Computed values

* the reaction Hf(NH)F2* → Hf(HF)NF* on Hf/N-terminated HfN(100): rev-vdW-DF2 (remark: this method puts whole depositions too far uphill) Δ$_r$E for separately adsorbed species 2.64 eV